Simulation summary

DFT (r2SCAN) gives YAl<sub>3</sub>N<sub>4</sub> (Cm, monoclinic) an average Bader charge of Y of 1.93 e, an average Bader charge of Al of 2.46 e and an average Bader charge of N of -2.33 e.